Q: What does DFT (r2SCAN) give for an O atom (bonded to 2 In, 1 Ga and 1 Zn; to 2 In and 1 Ga without the defect; 2.56 Å from the defect) at interstitial H (charge -1; as H on metal; nearest metals Ga at 1.6 Å, Ga at 2.1 Å, Zn at 3.3 Å, In at 3.3 Å and Ga at 3.3 Å) in amorphous InGaZnO4 (remark: such values missed their lab check; a learned potential made the glass; usually not the lowest form at this charge)?
A: The C_Q (e²qQ/h) of ¹⁷O is 4.34 MHz and the electric field gradient asymmetry parameter is 0.03.